* KCr(CO3)2 in R-3, No. 148: r²SCAN+U d_NN(C–O) 1.28 angstrom, d_NN(Cr–O) 1.99 angstrom, d_NN(K–O) 2.70 angstrom
* MgAu11 in Cmmm, No. 65: r²SCAN density of states at the Fermi energy including spin-orbit interaction 0.29 per eV per atom